Computed values

Calculations on a neutral Hf self-interstitial in HfSeTe (C2/m) (36-atom supercell, referenced to the pure elements) with r2SCAN+D3(BJ) yield a formation enthalpy of -0.44 eV.

With HSE06, we obtain for a neutral H interstitial defect in In₂Al₃P₄Sb (Cm) (30-atom supercell, referenced to the pure elements) (remark: doubtful: it includes the strain energy of another functional's geometry) a formation enthalpy of 2.06 eV.

Calculations on a neutral Ge vacancy in FeNi6Ge (P4/mmm) (32-atom cell, from the pure elements) with rev-vdW-DF2 (remark: doubtful: it includes the strain energy of another functional's geometry) yield a formation enthalpy of 2.49 eV.

With HSE06+D3(BJ), we obtain for a neutral Bi self-interstitial in BiSb₅Se₆Te₃ (P1) (30-atom supercell, referenced to the pure elements) (remark: doubtful: it includes the strain energy of another functional's geometry) a formation enthalpy of 1.51 eV.

Calculations on a neutral Mo antisite on the Pd site (site 2 of 2) in MoPd₃ (I4/mmm) (Mo-rich limit, 36-atom supercell) with PET-OMat-S (machine-learned potential) yield a formation enthalpy of 0.34 eV.

With HSE06, we obtain for a neutral vacancy on the Rh sublattice in Fe₄Rh₄Ni₅ (P1̄) (26-atom supercell, referenced to the pure elements) (remark: doubtful: it includes the strain energy of another functional's geometry) a formation enthalpy of 1.80 eV.

Calculations on a neutral Li interstitial defect in SrSnF₆ (P312) (24-atom supercell, referenced to the pure elements) with HSE06 (remark: doubtful: it includes the strain energy of another functional's geometry) yield a formation enthalpy of -0.70 eV.

With r2SCAN+SOC, we obtain for a neutral N interstitial defect in La₃Sc₂Ge₃ (P6₃/mcm) (32-atom supercell, referenced to the pure elements) a formation enthalpy of -3.23 eV.

With HSE06, we obtain for a neutral vacancy on the C sublattice (next to 2 Hf, 3 Ta and 1 V) in HfTa₄VC₄ (P2/m) (30-atom supercell, referenced to the pure elements) (remark: doubtful: it includes the strain energy of another functional's geometry) a formation enthalpy of 2.26 eV.

Calculations on a neutral vacancy on the Cs sublattice in Cs₂TaBr₆ (Fm3̄m) (36-atom supercell, referenced to the pure elements) with GGA-PBEsol yield a formation enthalpy of 2.42 eV.

With r²SCAN, we obtain for a neutral Mg self-interstitial in Mg₅Cd₃S₈ (P4̄) (32-atom supercell, referenced to the pure elements) a formation enthalpy of 1.98 eV.

Calculations on a neutral vacancy on the Zr sublattice (3-fold site) in Zr₄CuN₂ (P2₁/m) (28-atom supercell, referenced to the pure elements) with r²SCAN yield a formation enthalpy of 3.71 eV.

With r²SCAN, we obtain for a neutral vacancy on the Bi sublattice in Y₆PdBi₂ (P31m) (27-atom supercell, referenced to the pure elements) a formation enthalpy of 3.60 eV.

With r²SCAN, we obtain for a neutral Cd vacancy in Rb2CdSnTe4 (I-42m) (32-atom cell, from the pure elements) a formation enthalpy of 3.14 eV.

With HSE06, we obtain for a neutral vacancy on the Sn sublattice in Cd₂Sn₂As₃Sb (C2) (32-atom supercell, referenced to the pure elements) (remark: doubtful: it includes the strain energy of another functional's geometry) a formation enthalpy of 1.25 eV.

Calculations on a neutral vacancy on the Co sublattice in CoCuAl₂ (Fm3̄m) (32-atom supercell, referenced to the pure elements) with BEEF-vdW (remark: doubtful: it includes the strain energy of another functional's geometry) yield a formation enthalpy of 0.91 eV.

Calculations on a neutral Sn-on-Ga antisite in Mg3GaSn4 (Pmmm) (32-atom cell, from the pure elements) with r²SCAN yield a formation enthalpy of 0.25 eV.

Calculations on a neutral vacancy on the S sublattice (site 2 of 3) in K₂Sn₂S₅ (C2/c) (36-atom supercell, referenced to the pure elements) with r²SCAN yield a formation enthalpy of 1.34 eV.

With r2SCAN+D3(BJ), we obtain for a neutral Ga antisite on the P site (site 1 of 3) in Ga₄P₃As (Cc) (32-atom supercell, referenced to the pure elements) (remark: doubtful) a formation enthalpy of 2.32 eV.

With r²SCAN, we obtain for a neutral Sc-on-Pt antisite (next to 12 Pt) in ScPt7 (Fm-3m) (32-atom cell, Sc-rich) a formation enthalpy of -4.80 eV.

With GAM, we obtain for a neutral vacancy on the In sublattice in AgZnIn (P3m1) (27-atom supercell, referenced to the pure elements) (remark: doubtful: it includes the strain energy of another functional's geometry) a formation enthalpy of 0.80 eV.

Calculations on a neutral vacancy on the Ca sublattice in CaLaPdCu (F4̄3m) (32-atom supercell, referenced to the pure elements) with r²SCAN (remark: doubtful) yield a formation enthalpy of 1.84 eV.

Calculations on a neutral vacancy on the Te sublattice (next to 4 Zr) in a sheet of zirconium tritelluride (Te-rich limit, 32-atom supercell) with r²SCAN yield a formation enthalpy of 1.75 eV.

With MS-B86bl, we obtain for a neutral Te-on-S antisite (site 5 of 7) in Mo4S7Te (Cm) (24-atom cell, from the pure elements) (remark: doubtful: it includes the strain energy of another functional's geometry) a formation enthalpy of 0.93 eV.

With vdW-DF3-opt1, we obtain for a neutral Sr self-interstitial in Ba₃SrPt₃ (R3̄) (28-atom supercell, referenced to the pure elements) (remark: doubtful: it includes the strain energy of another functional's geometry) a formation enthalpy of -1.30 eV.

Calculations on a neutral S vacancy in Zr3N2S (P63/mmc) (48-atom cell, from the pure elements) with LDA (remark: doubtful: it includes the strain energy of another functional's geometry) yield a formation enthalpy of 4.63 eV.

Calculations on a neutral vacancy on the Rb sublattice in Rb₂NiBr₄Cl₂ (I4/mmm) (36-atom supercell, referenced to the pure elements) with MACE-MPA-0 (machine-learned potential) yield a formation enthalpy of 4.32 eV.

With optB86b-vdW, we obtain for a neutral N antisite on the C site (next to 6 Ti) in HfTi₂C₂N (P3m1) (54-atom supercell, referenced to the pure elements) (remark: doubtful: it includes the strain energy of another functional's geometry) a formation enthalpy of -1.91 eV.

With r²SCAN, we obtain for a neutral S self-interstitial in Sn₃Ge₃STe₅ (P1) (24-atom supercell, referenced to the pure elements) (remark: doubtful: it includes the strain energy of another functional's geometry) a formation enthalpy of 1.16 eV.

Calculations on a neutral Al antisite on the Sn site in CdAl₂SnO₆ (R3) (40-atom supercell, referenced to the pure elements) with PET-OMat-S (machine-learned potential) yield a formation enthalpy of -2.24 eV.

Calculations on a neutral vacancy on the Mg sublattice (site 2 of 2) in Mg₃HgS₄ (Cmmm) (32-atom supercell, referenced to the pure elements) with r²SCAN yield a formation enthalpy of 4.98 eV.

With LAK, we obtain for a neutral vacancy on the Ge sublattice (site 1 of 2) in Ge₃Si₃N₈ (P3) (28-atom supercell, referenced to the pure elements) (remark: doubtful: it includes the strain energy of another functional's geometry) a formation enthalpy of 9.25 eV.